* monoclinic zirconium(IV) oxide, oxygen divacancy (V(O)–V(O)), charge -1, spin 1/2, on the O site with 4 Zr at a mean 2.21 Å and the O site with 4 Zr at a mean 2.21 Å, about Ci symmetry, nucleus: Zr with 5 O at 2.06 to 2.26 Å, with the most spin, mean of 2 alike: PBEsol on HSE06 geometries (remark: not checked against measurements; the sign means little, as η is near 1) CQ(⁹¹Zr) -25.6 MHz